{"compound": "PbAs2Sb2O9", "space_group": "I4/mmm, no. 139", "system": "at 5 GPa", "method": "DFT (PBE)", "remark": "doubtful", "electronic density of states near the Fermi level (within about 0.4 eV) [states/eV per atom]": 0.075}
{"compound": "CrZr2HfF12", "space_group": "R-3m, no. 166", "system": "on the lattice of HfZr2MoF12", "method": "DFT (PBE)", "electronic density of states near the Fermi level (within about 0.4 eV) [states/eV per atom]": 0.567, "spin polarisation near the Fermi level [%]": 31.49, "maximum local spin moment [μ_B]": 3.955}
{"compound": "Fe4O3F5", "space_group": "Amm2", "system": "-2.25% uniaxial strain along [010], other dimensions held", "method": "DFT (PBE)", "remark": "doubtful", "electronic density of states near the Fermi level (within about 0.4 eV) [states/eV per atom]": 0.356, "spin polarisation near the Fermi level [%]": -6.35}
{"compound": "Mn2Na2PAs", "space_group": "P4mm, no. 99", "system": "no spin", "method": "r2SCAN meta-GGA", "electronic density of states near the Fermi level (within about 0.4 eV) [states/eV per atom]": 0.786}
{"compound": "HfW2TiO8", "space_group": "Cmm2", "system": "+0.75% biaxial strain in the (001) plane", "method": "DFT (PBE)", "electronic density of states near the Fermi level (within about 0.4 eV) [states/eV per atom]": 0.429, "strain energy per atom [meV atom⁻¹]": 1.188, "mean biaxial stress (tension positive) [GPa]": 2.527}
{"compound": "MoS2", "space_group": "P21/m, no. 11", "method": "LAK", "electronic density of states near the Fermi level (within about 0.4 eV) [states/eV per atom]": 0.277}
{"compound": "NbO2", "space_group": "I4/mmm", "method": "r2SCAN meta-GGA", "electronic density of states near the Fermi level (within about 0.4 eV) [states/eV per atom]": 0.477}
{"compound": "FeCu2SSe2", "space_group": "P3m1, no. 156", "system": "+1% uniaxial strain along [11-20]", "method": "DFT (PBEsol)", "electronic density of states near the Fermi level (within about 0.4 eV) [states/eV per atom]": 0.505, "spin polarisation near the Fermi level [%]": -12.90, "maximum local spin moment [μ_B]": 2.576, "strain energy per atom [meV atom⁻¹]": 0.384, "uniaxial stress σ (positive in tension) [GPa]": 0.706}
{"compound": "delta-MoN", "space_group": "P63mc", "system": "+2.25% shear strain between [0001] and [1-100]", "method": "r2SCAN meta-GGA", "electronic density of states near the Fermi level (within about 0.4 eV) [states/eV per atom]": 0.378}
{"compound": "SnCr3O", "space_group": "P-4m2, no. 115", "method": "DFT (PBE)", "electronic density of states near the Fermi level (within about 0.4 eV) [states/eV per atom]": 0.801, "maximum local spin moment [μ_B]": 2.721}
{"compound": "Pb7C4Ge3", "space_group": "R3m, no. 160", "system": "at 3 GPa", "method": "AM05", "electronic density of states near the Fermi level (within about 0.4 eV) [states/eV per atom]": 0.371}
{"compound": "Sn3C2Ge", "space_group": "P3m1", "system": "at 12 GPa", "method": "DFT-LDA", "electronic density of states near the Fermi level (within about 0.4 eV) [states/eV per atom]": 0.174}
{"compound": "Mo3NbS7Se", "space_group": "P3m1, no. 156", "system": "at 2 GPa", "method": "PBE+D3(BJ)", "electronic density of states near the Fermi level (within about 0.4 eV) [states/eV per atom]": 0.196}
{"compound": "CuAl2O4", "space_group": "Fd-3m", "method": "DFT (PBEsol)", "remark": "doubtful", "electronic density of states near the Fermi level (within about 0.4 eV) [states/eV per atom]": 0.448, "spin polarisation near the Fermi level [%]": -76.07}
{"compound": "Ti8CN3", "space_group": "C222, no. 21", "system": "+1.2% biaxial strain in the (001) plane", "method": "MS2", "electronic density of states near the Fermi level (within about 0.4 eV) [states/eV per atom]": 0.495}
{"compound": "WSiC2", "space_group": "P3m1, no. 156", "system": "P3m1 order with 38% unlike pairs", "method": "DFT (PBE)", "electronic density of states near the Fermi level (within about 0.4 eV) [states/eV per atom]": 0.362}
{"compound": "Al8Cu3Pt", "space_group": "C222, no. 21", "system": "+0.75% biaxial strain in the (001) plane", "method": "DFT (PBEsol)", "electronic density of states near the Fermi level (within about 0.4 eV) [states/eV per atom]": 0.383, "strain energy per atom [meV atom⁻¹]": 0.963, "mean biaxial stress (tension positive) [GPa]": 1.283}
{"compound": "Zn4CuMgO6", "space_group": "P3m1, no. 156", "system": "-1.5% biaxial strain in the (0001) plane", "method": "DFT (PBE)", "remark": "doubtful", "electronic density of states near the Fermi level (within about 0.4 eV) [states/eV per atom]": 0.246, "spin polarisation near the Fermi level [%]": -28.62}
{"compound": "TaSi2C3", "space_group": "P3m1", "method": "optB88-vdW", "electronic density of states near the Fermi level (within about 0.4 eV) [states/eV per atom]": 0.211}
{"compound": "NbZrTi2Ge2Si6", "space_group": "C222, no. 21", "system": "+1.6% biaxial strain in the (010) plane", "method": "DFT (PBEsol)", "electronic density of states near the Fermi level (within about 0.4 eV) [states/eV per atom]": 0.295, "mean biaxial stress (tension positive) [GPa]": 4.681}
{"compound": "PtZrSi", "space_group": "P4222, no. 93", "system": "+1% uniaxial strain along [100]", "method": "DFT (PBEsol)", "electronic density of states near the Fermi level (within about 0.4 eV) [states/eV per atom]": 0.690, "strain energy per atom [meV atom⁻¹]": 0.449, "uniaxial stress σ (positive in tension) [GPa]": 0.817}
{"compound": "NbTaTiN3", "space_group": "C2, no. 5", "method": "DFT (PBEsol)", "electronic density of states near the Fermi level (within about 0.4 eV) [states/eV per atom]": 0.421}
{"compound": "RuCo2NiSi8", "space_group": "R3m", "system": "+1% biaxial strain in the (10-10) plane", "method": "LAK", "electronic density of states near the Fermi level (within about 0.4 eV) [states/eV per atom]": 0.297}
{"compound": "Sn2Cu5Ag4Sb", "space_group": "Cm, no. 8", "system": "-1.5% biaxial strain in the (001) plane", "method": "DFT (PBEsol)", "electronic density of states near the Fermi level (within about 0.4 eV) [states/eV per atom]": 0.289, "strain energy per atom [meV atom⁻¹]": 3.080, "mean biaxial stress (tension positive) [GPa]": -1.732}
{"compound": "PbGeCSi", "space_group": "P3m1, no. 156", "system": "at 6 GPa", "method": "DFT-LDA", "electronic density of states near the Fermi level (within about 0.4 eV) [states/eV per atom]": 0.217}
{"compound": "MnFe2Pd4Ni5", "space_group": "P4mm", "system": "-2.4% biaxial strain in the (110) plane", "method": "DFT (PBEsol)", "electronic density of states near the Fermi level (within about 0.4 eV) [states/eV per atom]": 0.852, "spin polarisation near the Fermi level [%]": -39.64, "maximum local spin moment [μ_B]": 3.451, "mean biaxial stress (tension positive) [GPa]": -9.239}
{"compound": "WTa3Se8", "space_group": "Cmmm, no. 65", "method": "DFT (PBEsol)", "electronic density of states near the Fermi level (within about 0.4 eV) [states/eV per atom]": 0.570}
{"compound": "NiCo4Si10", "space_group": "Immm, no. 71", "system": "at 4 GPa", "method": "DFT (PBEsol)", "electronic density of states near the Fermi level (within about 0.4 eV) [states/eV per atom]": 0.283}
{"compound": "Nb2ZrHfO8", "space_group": "P-4m2, no. 115", "system": "+1.5% biaxial strain in the (001) plane", "method": "WC", "remark": "doubtful", "electronic density of states near the Fermi level (within about 0.4 eV) [states/eV per atom]": 0.504}
{"compound": "ReMo3S5Se3", "space_group": "P3m1, no. 156", "method": "PBE+D3(BJ)", "electronic density of states near the Fermi level (within about 0.4 eV) [states/eV per atom]": 0.247, "spin polarisation near the Fermi level [%]": 16.38, "maximum local spin moment [μ_B]": 0.363}
{"compound": "In7Au4Sb", "space_group": "Amm2, no. 38", "method": "rVV10", "electronic density of states near the Fermi level (within about 0.4 eV) [states/eV per atom]": 0.324}
{"compound": "Cu8NiSb3", "space_group": "I-4m2, no. 119", "system": "-1% uniaxial strain along [001]", "method": "DFT (PBE)", "electronic density of states near the Fermi level (within about 0.4 eV) [states/eV per atom]": 0.363}